Calculated properties

According to r2SCAN+rVV10, monoclinic La₆PSe₃S₂ [C2/m, #12] has a L* of 44, an a* of 15, a b* (CIELAB color) of -11 and a chroma C* of 19.